Computed values

clean TiN (100) facet, reaction ZnEt2 → ZnEt* + Et* (ZnEt2 = diethylzinc) at a full inhibitor layer of butanethiol (bound by BuSH → C4H9S* + ½ H2; 5.6 per nm²), less one molecule per cell,, 1.78 nm² cell, gas at 10 Pa
functional: transition-state theory on r2SCAN+rVV10
remark: not checked against measurements; from a constrained structure, not a true saddle; other bonds change too; the inhibitors move aside, over an unknown barrier; the reference layer relaxed to a lower form; the top may be a constrained point on the way into the layer; with estimated vibrations
log10 of the prefactor of the reaction from the adsorbed state in s⁻¹ (250 °C): 13.3
log10 of the rate constant of the reaction from the adsorbed state in s⁻¹ (250 °C): 4.6

bare W(110), reaction AlMe3 → AlMe2* + Me* (AlMe3 = trimethylaluminium) at a full inhibitor layer of butanethiol (bound by BuSH → C4H9S* + ½ H2; 6.1 per nm²), less one molecule per cell,, 1.48 nm² cell, gas at 10 Pa
functional: transition-state theory on r2SCAN+rVV10
remark: not checked against measurements; from a constrained structure, not a true saddle; the inhibitors move aside, over an unknown barrier; the reference layer relaxed to a lower form; the top may be a constrained point on the way into the layer; with estimated vibrations
log10 of the prefactor of the reaction from the adsorbed state in s⁻¹ (250 °C): 12.1

a-SiO2 with a surface OH coverage of 4.1 per nm², reaction O-H* + Ru(acac)3 → O-Ru(acac)2* + Hacac (Ru(acac)3 = tris(acetylacetonato)ruthenium) at a full inhibitor layer of (dimethylamino)trimethylsilane (bound by SiMe3(NMe2) + H* → SiC3H9* + C2H7N; 2.8 per nm²), less one molecule per cell,, 1.45 nm² cell, gas at 10 Pa
functional: transition-state theory on r2SCAN+rVV10
remark: not checked against measurements; crowded by its periodic images; from a constrained structure, not a true saddle; one patch of a glass that a learned potential made; the slab has a lower form; the top may be a constrained point on the way into the layer; with estimated vibrations
log10 of the prefactor of the reaction from the adsorbed state in s⁻¹ (250 °C): 11.0
log10 of the rate constant of the reaction from the adsorbed state in s⁻¹ (250 °C): -4.7

a-HfO2 with a surface OH coverage of 6.7 per nm², reaction [C4H9S]* + HfCpCl3 → Cl* + [C4H9S]Hf(C5H5)Cl2 (HfCpCl3 = trichloro(cyclopentadienyl)hafnium) at a full inhibitor layer of butanethiol (bound by BuSH + OH* → C4H9S* + H2O; 3.3 per nm²), less one molecule per cell,, 1.19 nm² cell, gas at 10 Pa
functional: transition-state theory on r2SCAN+rVV10
remark: not checked against measurements; an unconfirmed saddle; one patch of a glass that a learned potential made; with estimated vibrations
log10 of the prefactor of the reaction from the adsorbed state in s⁻¹ (250 °C): 11.9
log10 of the rate constant of the reaction from the adsorbed state in s⁻¹ (250 °C): -0.6

clean Cu(111) surface, reaction [C4H7O2]* + Hf(NMe2)4 → NMe2* + [C4H7O2]Hf(NMe2)3* (Hf(NMe2)4 = tetrakis(dimethylamido)hafnium) at a full inhibitor layer of butanoic acid (bound by nPrCOOH → C4H7O2* + ½ H2; 6.1 per nm²), less one molecule per cell,, 1.48 nm² cell, gas at 10 Pa
functional: transition-state theory on r2SCAN+rVV10
remark: not checked against measurements; with estimated vibrations
log10 of the prefactor of the reaction from the adsorbed state in s⁻¹ (250 °C): 9.9
log10 of the rate constant of the reaction from the adsorbed state in s⁻¹ (250 °C): -13.3

clean Ru(0001) surface, reaction [C4H8S]H* + RuO4 → [C4H8S]ORuO2(OH)* at a full inhibitor layer of butanethiol (bound by BuSH → C4H9S* + ½ H2; 5.7 per nm²), 1.57 nm² cell, gas at 10 Pa
functional: transition-state theory on r2SCAN+rVV10
remark: not checked against measurements; each molecule is taken to wait as the bound ion; the adsorbed precursor is ionized, so this holds only at about one per cell; with estimated vibrations
log10 of the prefactor of the reaction from the adsorbed state in s⁻¹ (250 °C): 10.9
log10 of the rate constant of the reaction from the adsorbed state in s⁻¹ (250 °C): -1.7